DFT results

According to r²SCAN+U, Cu2NiGeO4 (P2/m) has a 3d-projected electron count per Cu site in the occupied bands of 9.6, a normalized first moment of the occupied Cu 3d projected density of states about the VBM of -1.74 eV, a 3d-projected electron count per Ni site in the occupied bands of 8.2, a normalized first moment of the occupied Ni 3d projected density of states about the VBM of -3.63 eV, a 4s-projected electron count per Ge site in the occupied bands of 0.6 and a normalized first moment of the occupied Ge 4s projected density of states about the VBM of -9.59 eV.
At the DFT (r2SCAN) level, trigonal PbCdF6 (P-31c) shows an electron effective mass of 0.62 m0.
At the DFT (r2SCAN) level, tetragonal Y2IrAl4Ge2 (I4/mmm) shows an electronic density of states N(E_F) with SO coupling of 0.21 per eV per atom.
At the r²SCAN+U level, orthorhombic Rb2KCrOF5 (Fmm2) shows a convex hull distance ΔE_hull of 74 meV per atom and a calculated density of 3.66 g/cm3.
According to DFT (r2SCAN), tetragonal NbRu2Zn (P4/mmm) has a C11 of 375 GPa, a C12 of 174 GPa, a C13 of 158 GPa, a C33 of 356 GPa, a C44 of 83.9 GPa and a C66 of 127 GPa.
According to DFT (r2SCAN), cotunnite-type calcium fluoride has an electron effective mass of 0.67 m0.
At the DFT (r2SCAN) level, tetragonal Pd6SnTeS (I4mm) shows a 5s-projected electron count per Te site in the occupied bands of 1.8, a band center ε_5s − E_F of occupied Te states of -12.20 eV, a 5p-projected electron count per Te site in the occupied bands of 4.0, a band center ε_5p − E_F of occupied Te states of -4.29 eV, a 3p-projected electron count per S site in the occupied bands of 4.5 and a band center ε_3p − E_F of occupied S states of -4.76 eV.
At the DFT (r2SCAN) level, orthorhombic La5CoGe2 (Pbam) shows a 5d-projected electron count per La site in the occupied bands of 2.2, a band center ε_5d − E_F of occupied La states of -1.61 eV, a 4f-projected electron count per La site in the occupied bands of 0.2, a band center ε_4f − E_F of occupied La states of -1.27 eV, a 3d-projected electron count per Co site in the occupied bands of 7.9 and a band center ε_3d − E_F of occupied Co states of -1.82 eV.
At the r²SCAN+rVV10 level, orthorhombic SrSn2Te4 (Cmcm) shows a CIE L* of 73, a CIELAB a* (+ red, − green) of 2, a CIE b* of -3 and a chroma C* of 4.
At the DFT (r2SCAN) level, tetragonal CsBa2Al2F11 (I4/mmm) shows a size of the Ba NMR quadrupolar coupling C_Q of 4.61 MHz, a position of the highest-frequency peak in the barium NQR spectrum of 2.30 MHz, a main component V_zz of the EFG tensor at Al of 0.89 ×10²¹ V/m², an asymmetry parameter of the electric field gradient at Al of 0.00, a size of the Al NMR quadrupolar coupling C_Q of 3.15 MHz and a position of the highest-frequency peak in the aluminum NQR spectrum of 0.946 MHz.
At the r²SCAN+U shifted to the HSE06 gap level, trigonal Mn3Nb6O11 (P-3m1) shows a real part of the refractive index at 589 nm with the electric field perpendicular to c of 3.17 and an index of refraction for c-polarized light (589 nm) of 3.00.
According to DFT (r2SCAN), orthorhombic NbPd2Ge3 (Pmc2_1) has a main component V_zz of the EFG tensor at Nb of 1.81 ×10²¹ V/m², an asymmetry parameter of the electric field gradient at Nb of 0.73, a size of the Nb NMR quadrupolar coupling C_Q of 14.0 MHz and a position of the highest-frequency peak in the niobium NQR spectrum of 2.22 MHz.
At the hybrid DFT (HSE06) level, K3MnO4 (I-42m) shows a largest unsigned sphere-projected magnetic moment among manganese sites of 1.59 Bohr magnetons.
At the DFT (r2SCAN) level, orthorhombic NbCo (Cmcm) shows a modulus of rigidity (G) of 74.4 GPa, a Young's modulus of 198 GPa, a Poisson's coefficient ν of 0.33, a calculated density of 8.78 g/cm3, a B of 190 GPa and a universal anisotropy index A^U of 2.1.
According to DFT (r2SCAN), trigonal Hf3TiAs2P2 (P3m1) has an avg. Im ε_inter for λ from 800 to 2500 nm of 35.
According to DFT (r2SCAN), monoclinic Ba5SrAu3 (P2/m) has an electronic density of states N(E_F) with SO coupling of 0.81 per eV per atom.
According to DFT (r2SCAN), tetragonal Y3Rh2Sn (P4/mmm) has an intraband plasma frequency of 4.33 eV, a Fermi-surface rms average of v_F of 5.91 ×10⁵ m/s, a ρ_0 × λ of 16.5 ×10⁻¹⁶ Ω m², a lowest plasma frequency ω_p of 4.13 eV, a largest principal plasma frequency of 4.42 eV and a best-axis ρλ of 15.3 ×10⁻¹⁶ Ω m².
At the r²SCAN+rVV10 level, tetragonal La2Y2CBi2 (I4/mmm) shows a total spin moment (SOC included) of 1.49 μB per formula unit.
According to DFT (r2SCAN), orthorhombic Ba3Ca3Mo2N8 (P2_12_12_1) has a hole effective mass along the a axis of 4.9 m0, a hole effective mass along the c axis of 7.7 m0 and a hole eff. mass (b direction) of 14 m0.
According to r²SCAN+rVV10, monoclinic Na2Cd3Br8 (C2/m) has an enthalpy of formation of -1.25 eV atom⁻¹.
At the DFT (r2SCAN) level, orthorhombic Ni8ZnSn2 (Immm) shows a g(E_F) of 0.87 per eV per atom.
According to r²SCAN+rVV10 shifted to the HSE06 gap, tetragonal NaCuIn2Se4 (I-4) has a refractive index in the long-wavelength limit of 2.60, an electronic part of the relative permittivity (ε_el) of 6.78, a n at 589 nm of 2.86, a Δn (long-wavelength limit) of 0.052, a double refraction for 589 nm light of 0.162 and a direct absorption onset at α = 1 μm⁻¹ of 1.42 eV.
According to DFT (r2SCAN), orthorhombic K4RaH6 (Cmcm) has a calculated min. direct gap of 3.27 eV and a calculated electronic band gap E_g with SOC included of 3.21 eV.
According to r²SCAN + SOC, orthorhombic AgAl11O17 (Ama2) has a SOC-corrected r2SCAN band gap of 3.58 eV.